Calculated properties

Task: estimate the r²SCAN+rVV10 on rev-vdW-DF2 geometries result for an ordered monolayer of the alkyne C8H6 (R-C≡CH → RCC* + ½ H2, R = phenyl) on pristine (0001) facet of Ru (coverage 4.54 molecules nm⁻², 2 per surface cell) (remark: this kind of calculation missed its lab check; such changes were mostly too negative).
Answer: overlayer-induced change in work function ΔW -1.26 eV

Q: What does DD-PBE0 give for one added water molecule (whole or as two hydroxyls) in amorphous InGaZnO4 of low density (5.24 g/cm³) (at a site beside a void where it rests at charge 0 as two hydroxyls, with O bonded to Zn at 2.04 Å, In at 2.15 Å, In at 2.61 Å, and O bonded to Zn at 1.90 Å, Zn at 2.00 Å, Fermi level at the conduction band minimum, against water vapour) (remark: a learned potential made the glass; not checked against measurements, and a related check on crystals missed; without dispersion; one site in one model)?
A: The formation energy in charge state 0 is -1.27 eV.

Q: What does transition-state theory on RPBE//r²SCAN+rVV10 give for the etch step (*Ge)(*Si)(*SiCl)GeCl + Cl2(g) → (*Si)(*SiCl)GeCl2 + *GeCl (Cl2 breaking the Ge-Ge back bond) on Cl/Si0.5Ge0.5(100)-(2×1) at a coverage of one Cl on each dimer atom (at the Ge that starts bonded to Cl at 2.16, Si at 2.40, Si at 2.47 and Ge at 2.44 Å, whose 2.44 Å bond breaks, 1.22 nm² cell) (remark: r2SCAN+rVV10 missed its lab check on barriers; a lower path may exist; one random arrangement of the alloy)?
A: The log10 of the rate of passage through the TS in s⁻¹ per free site from the gas-phase reactant at 1 Torr and 25 °C is -32.8, the log10 of the rate of passage through the TS in s⁻¹ per free site from the gas-phase reactant at 1 Torr and 250 °C is -17.9 and the log10 of the rate of passage through the TS in s⁻¹ per free site from the gas-phase reactant at 1 Torr and 600 °C is -9.8.

Q: What does LAK ΔSCF on r²SCAN geometries give for a Zn atom (neighbours O at 1.94, 1.97 and 2.00 Å; H at 1.63 Å; nearest metal Zn at 2.83 Å; 1.63 Å from the defect) at interstitial H (charge -1; as H on metal; nearest metals Zn at 1.6 Å, In at 2.1 Å, Zn at 2.6 Å, Zn at 2.7 Å and Zn at 3.1 Å) in amorphous phase of In-Ga-Zn-O with 3:1:2 cation stoichiometry (remark: not checked against measurements; a learned potential made the glass; usually not the lowest form at this charge; without the cell's charged background, about 0.2 eV higher per unit of positive charge)?
A: The Zn 2p chemical shift in binding energy, referenced to the average of all Zn sites in the defect-free film is -0.14 eV.